amorphous HfO2 with 6.7 OH per nm², reaction O-H* + Hf(OiPr)4 → O-Hf(OiPr)3* + iPrOH (Hf(OiPr)4 = tetraisopropoxohafnium) at a full inhibitor layer of bis(dimethylamino)dimethylsilane (bound by SiMe2(NMe2)2 + H* → SiC4H12N* + C2H7N; 1.7 per nm²), 1.19 nm² cell / HSE06-D3(BJ)//r²SCAN+rVV10 (remark: not checked against measurements; a surface atom is drawn up, over an unknown barrier; one patch of a glass that a learned potential made) / energy of the adsorbed products relative to the separated reactants -0.43 eV / reaction energy between isolated reactants and isolated products 0.22 eV
bare TiN(100) surface, reaction Ru(cymene)(chd) → Ru(chd)* + cymene* (Ru(cymene)(chd) = (1,3-cyclohexadiene)(p-cymene)ruthenium) at a full inhibitor layer of aniline (bound by aniline → C6H6N* + ½ H2; 4.5 per nm²), 1.78 nm² surface unit cell, gas-phase pressure of 10 Pa / transition-state theory on r²SCAN+rVV10 (remark: not checked against measurements; a surface atom is drawn up, over an unknown barrier; from a constrained structure, not a true saddle; its electronic state is in doubt; the final products' energy is unknown; with estimated vibrations) / log₁₀ of the net reaction rate per surface site (s⁻¹) at 150 °C, side reactions ignored -63.0 / log₁₀ of the net reaction rate per surface site (s⁻¹) at 250 °C, side reactions ignored -51.4 / log₁₀ of the net reaction rate per surface site (s⁻¹) at 350 °C, side reactions ignored -43.6
bare Ru(0001), HfCl4 adsorbed on a full inhibitor layer of methanesulfonic acid (bound by MeSO3H → CH3SO3* + ½ H2; 5.7 per nm²), 1.57 nm² cell, gas at 10 Pa / transition-state theory on rev-vdW-DF2//r²SCAN+rVV10 (remark: not checked against measurements; with estimated vibrations) / common logarithm of the fraction of sites occupied by the intact molecule at equilibrium at 250 °C, disregarding reactions -0.5
non-crystalline SiO2 with 4.1 surface OH groups per square nanometer, reaction O-H* + Ir(MeCp)(chd) → O-Ir(MeCp)(chd·H)* (Ir(MeCp)(chd) = (1,3-cyclohexadiene)(methylcyclopentadienyl)iridium), 1.45 nm² surface unit cell, gas-phase pressure of 10 Pa / transition-state theory on optB88-vdW//r²SCAN+rVV10 (remark: r2SCAN+rVV10 missed its lab check on sticking probabilities; one patch of a glass that a learned potential made; the saddle may be that of another motion; the slab has a lower form; with estimated vibrations) / log10(k/s⁻¹) from the adsorbed state at 250 °C 4.9
pristine W(110), H2O adsorbed on a full inhibitor layer of isopropanol (bound by iPrOH → C3H7O* + ½ H2; 4.0 per nm²), supercell area of 1.48 nm² / r²SCAN+rVV10 (remark: this method missed its lab check on layers' densities and losses; includes a rearrangement of the surface) / molecular adsorption energy, E(surface + molecule) − E(surface) − E(molecule) -0.53 eV